First-principles data

According to MS-PBEl, CN2Ta6 (P-31m, #162) has a V/N of 13.4 Å³ per atom. According to DFT (PBEsol), Ba2PdGa (R3m) has an elastic Debye temperature θD of 100.0 K. At the DFT (PBEsol) level, LiYPtSi (F-43m) shows an enthalpy of formation of -0.85 eV/atom. According to MACE-MPA-0 (machine-learned potential), Pd2PtSn4 (C2/m) has a transverse sound velocity vt of the polycrystalline aggregate of 1.730 km/s and an elastic Debye temperature θD of 209.3 K.